When VCoB₄ (P6/mmm) is calculated with r²SCAN, the E_form is -0.38 eV/atom.